compound	symmetry	system	method	remark	result
tetragonal potassium sodium niobium selenide (K2NaNbSe4)	I-42m	-	PET-MAD-S 1.6 (machine-learned potential)	-	elastic constant C44 2.21 GPa; Poisson's ratio (Hill average) 0.352
orthorhombic In2Zn3Ge3N8	Cmm2	neutral Ge interstitial, 32-atom cell	EV93	-	density of states within about 0.4 eV of the Fermi level 0.129 states/eV per atom
triclinic potassium bromide (KBr3)	P-1	(010) slab, 12.3 Å film	DFT (r2SCAN)	-	surface energy 0.08 J/m2
monoclinic potassium barium cadmium telluride (K2BaCd2Te4)	C2/m	(010) slab, 6.9 Å film	hybrid DFT (HSE06)	doubtful: it includes the strain energy of another functional's geometry	surface energy 0.43 J/m2
orthorhombic HgCd4S4Te(010) slab	Imm2	8.5 Å film	hybrid DFT (HSE06)	-	ionization energy 5.73 eV
monoclinic intermetallic Ti4V2Co5Ir	Cm	-	DFT (r2SCAN)	-	calculated band gap 0.00 eV
orthorhombic cesium copper selenide (CsCuSe)	Cmcm	(100) slab, 10.9 Å film	DFT-PBEsol	-	ionization energy 2.25 eV
Cs2InBr3Cl2	Cm	-	hybrid DFT (HSE06)	-	formation energy -1.62 eV/atom
cubic francium scandium silver chloride (Fr2ScAgCl6)	Fm-3m	(110) slab, 14.7 Å film	HISS+SOC	-	electron affinity 2.80 eV
Ca2Mg6Y	P6/mmm	(10-10) surface, 7.9 Å film	hybrid DFT (HSE06)	doubtful	density of states within about 0.2 eV of the Fermi level 0.774 states/eV per atom
hexagonal vanadium selenide (VSe2)	P6_3/mmc	nanosheet, 1 layer	PET-OMat-S (machine-learned potential)	doubtful: it includes the strain energy of another functional's geometry	formation energy -0.70 eV/atom
monoclinic intermetallic InGaBi2(110) slab	C2/m	8.5 Å film	HSE12s	doubtful	density of states within about 0.2 eV of the Fermi level 0.433 states/eV per atom
Ta2Mo	P4/nmm	(100) surface, 8.0 Å film	DFT-PBEsol	-	work function 3.92 eV
TiPtSi	Pnma	neutral Li interstitial, 24-atom cell	MS-B86bl	doubtful: the moment doesn't fit the electron count, so bands are partly filled on this k-mesh	net spin moment of the cell 0.697 μB; largest spin moment on one atom 0.261 μB
tetragonal intermetallic ScHf4Rh5(101) slab	P4/mmm	12.6 Å film	HSE12s	-	work function 3.56 eV
hexagonal CdCaPH	P6_3mc	neutral vacant P site, 32-atom cell	DFT-PBEsol	-	calculated widest gap near the Fermi level 0.760 eV; calculated gap between filled and empty levels 0.000 eV
TlSbF6	C2/m	(100) surface, 15.3 Å film	TASK	-	ionization energy 9.14 eV
Cd5S2Te3	Imm2	(100) surface, 4.4 Å film	hybrid DFT (HSE06)	-	surface energy 0.20 J/m2
trigonal HgGeS(11-20) slab	P3m1	8.9 Å film	DFT (r2SCAN)	-	electron affinity 4.36 eV
orthorhombic cesium palladium gold oxide (Cs2PdAuO4)	Amm2	-	PBEsol+DMFT	-	largest lasting moment of a d shell in the paramagnet 0.931 μB; largest instantaneous moment of a d shell 1.254 μB
orthorhombic Zn4CdS2Se3(100) slab	Imm2	7.9 Å film	DFT-PBEsol	-	ionization energy 5.77 eV
Sc7Si2Te2	Imm2	-	hybrid DFT (HSE06)	-	density of states within about 0.4 eV of the Fermi level 0.617 states/eV per atom
tetragonal strontium platinum gallium germanide (SrPt2GaGe)	P4/nmm	(100) slab, 6.5 Å film	DFT-PBEsol	-	work function 3.73 eV
tetragonal rhodium aluminum germanide (RhAl4Ge)	I4_1/amd	-	DFT (r2SCAN)	-	calculated band gap 0.00 eV
tetragonal intermetallic TaRh2Ni	I4/mmm	-	MACE-MPA-0 (machine-learned potential)	-	bulk modulus 225 GPa
AuBi2As	-	(11-20) film, about 10 Å thick (on the ordered crystal's own axes)	vdW-DF3-opt1	-	work function 4.53 eV
monoclinic intermetallic LaZnGa3(001) slab	P2_1/m	17.1 Å film	DFT-PBEsol	-	calculated band gap 0.00 eV
Pb7Se4Te3	Immm	neutral Te interstitial, 28-atom cell, from the pure elements	DFT (LDA)	doubtful: it includes the strain energy of another functional's geometry	formation energy 1.20 eV
hexagonal tantalum iron germanide (TaFeGe)	P-62m	Al at the Ge position (next to 6 Fe and 3 Ta), 16.7% Al	DFT (r2SCAN)	doubtful: the cells may be in different spin or electronic states, so their differences needn't come from the stated change	density of states within about 0.4 eV of the Fermi level 0.475 states/eV per atom; net spin moment of the cell 9.485 μB
monoclinic As2Te3	-	Bi at the Te position (site 1 of 3), 16.7% Bi	rVV10	-	lattice constant a 14.08 Å; lattice constant b 4.205 Å; lattice constant c 10.25 Å; mean distance from the doped site to its 3 nearest neighbours 2.970 Å; change in volume per atom -0.863 %
Ta3Mo	Fm-3m	(110) surface, 4.6 Å film	vdW-DF3-opt2	doubtful: it includes the strain energy of another functional's geometry	surface energy 2.77 J/m2
monoclinic CdK2SbH	P2_1/m	-	rMS-RPBEl	-	mean electron effective mass 0.26 m_e